Simulation summary

## orthorhombic lanthanum vanadite [Pnma, no. 62], (100) surface, 11.0 Å thick
HSE06 results
remark: not the ground state; doubtful: it includes the strain energy of another functional's geometry
surface energy per unit area: 1.26 J/m2

## tetragonal YCo₄Sn₆ [I4̄2m, no. 121], (001) surface, 13.9 Å thick
LDA results
work function Φ: 4.85 eV

## orthorhombic FeNiPt₅ [Imm2, no. 44]
PBEsol results
magnetic moment: 0.68 Bohr magnetons per atom

## RuCuAl2 [Fm-3m], (110) surface, 8.4 Å film
HSE06 results
average DOS within approximately ±0.2 eV of the Fermi level: 0.296 states/eV per atom

## tetragonal Co₂Ag₅Al [P4mm, no. 99]
MACE-MPA-0 (machine-learned potential) results
ΘD (elastic): 280.3 K

## rhombohedral HfTiN₂ [R3m, no. 160], neutral nitrogen vacancy (next to 3 Hf and 1 Ti), supercell of 28 atoms
r2SCAN results
mean radial shift ⟨Δr⟩ of the defect's first neighbours (negative if inward): 0.065 angstrom
maximum host-atom displacement: 0.144 angstrom

## hexagonal BaPd₆Sb₄ [P6̄m2, no. 187], neutral antimony vacancy (6-fold site), supercell of 33 atoms
r2SCAN+D3(BJ)-ATM results
average DOS within approximately ±0.4 eV of the Fermi level: 0.463 states/eV per atom

## tetragonal TiTaMn [I4mm, no. 107]
HISS results
calculated band gap: 0.00 eV

## Nb₂WMo₂S₁₀, rhenium substituting for molybdenum (site 2 of 2) in a sheet, on 1 of 4 sublattice sites
HSE06 results
work function Φ: 6.06 eV

## monoclinic Hg₃Zn₂Se₂Te₃ [Cm, no. 8]
HSEsol results
calculated lowest direct bandgap: 0.348 eV

## monoclinic LiCrBr₄ [P2/m, no. 10], atomically thin sheet, 3 ML
PBEsol+SOC results
highest spin magnetic moment among all atomic sites: 2.934 Bohr magnetons
magnitude of the largest atomic orbital magnetic moment: 0.030 Bohr magnetons

## tetragonal Nb₇Ru [I4/mmm, no. 139], (100) surface, 4.6 Å thick
HSE06 results
calculated band gap: 0.00 eV

## Ag8Sn [I4/mmm], (001) surface, 8.1 Å film
PBEsol results
remark: doubtful
work function Φ: 4.47 eV

## KNbO3 [Amm2]
vdW-DF3-opt1 results
calculated max. energy gap near EF: 2.084 eV
calculated E_gap (HOMO-LUMO): 2.084 eV

## tetragonal FePb₂ [I4/mcm, no. 140]
r2SCAN results
enthalpy of formation: 0.27 eV atom⁻¹

## rhombohedral perovskite LaCuO₃, scandium substituting for lanthanum, on 1 of 8 sublattice sites
PBEsol results
ΔE_sub: 1.34 eV

## Y8ZnAl2 [P-1], Sr substituting for Y (next to 2 Al, 10 Y and 1 Zn), 1 in 24
PET-OMAD-S (machine-learned potential) results
ΔE_sub: 0.58 eV

## hexagonal ScZrSi [P6̄2m, no. 189], neutral antisite zirconium on the silicon sublattice (next to 6 Sc and 3 Zr), 27-atom host supercell, chemical potentials taken from the elemental phases
r2SCAN+SOC results
remark: doubtful: it includes the strain energy of another functional's geometry
formation enthalpy: 3.52 eV

## CaBe2Ge2-type YIr₂Si₂, neutral antisite iridium on the yttrium sublattice, 30-atom host supercell, chemical potentials taken from the elemental phases
PBEsol results
formation enthalpy: 4.73 eV

## triclinic Zr₄N₃ [P1̄, no. 2], molybdenum substituting for zirconium (5-fold site), on 1 of 16 sublattice sites
PBEsol results
average DOS within approximately ±0.4 eV of the Fermi level: 0.412 states/eV per atom

## AuAgSb [F-43m], (110) surface, 18.2 Å film
optB86b-vdW results
remark: doubtful: it includes the strain energy of another functional's geometry
surface energy per unit area: 0.69 J/m2

## tetragonal Al₂GeS [I4̄2d, no. 122], arsenic substituting for germanium, on 1 of 8 sublattice sites
HSE06 results
remark: doubtful
total magnetic moment per cell: 0.000 Bohr magnetons
highest spin magnetic moment among all atomic sites: 0.000 Bohr magnetons

## tetragonal Ti₂Ta₅ [I4/mmm, no. 139]
EAM (force field) results
atomic volume: 18.0 Å³/atom

## tetragonal TaTi₅Fe₂ [P4̄m2, no. 115]
EAM (force field) results
ΘD (elastic): 335.1 K